{"formula": "AlTmZn", "sg": "P6_3/mmc", "xc": "r²SCAN", "colour CIELAB (L*)": 73, "colour CIELAB (a*)": 9, "colour CIELAB (b*)": 9, "colour CIELAB (C*)": 13}